Computed values

crystal & space group & case & method & remark & result \\
\hline
Al3Ti & I4/mmm & iodine trapped by the titanium vacancy, I next to 3 Ti and 9 Al, one Al atom moved from its own site to a site of Ti & PBEsol on rescaled r2SCAN geometries & not checked against measurements; the lowest interstitial has a host atom off its site, which may take a high barrier to reach; a lower, broken-up form of the interstitial isn't counted & ZPE-uncorrected E_bind(I_i–vacancy) with attraction taken as positive 3.26 eV; energy released when the vacancy captures an interstitial I atom (positive if exothermic, with r²SCAN zero-point correction) 3.26 eV \\
TiC & Fm-3m & iodine trapped by the carbon vacancy, I next to 6 Ti and 12 C & r²SCAN & not checked against measurements; the small cell strains the interstitial, raising its energy; the small cell strains the trapped impurity, raising its energy & ZPE-uncorrected E_bind(I_i–vacancy) with attraction taken as positive 4.00 eV; vacancy trapping energy of interstitial iodine with zero-point correction (positive when trapping is favorable) 4.00 eV \\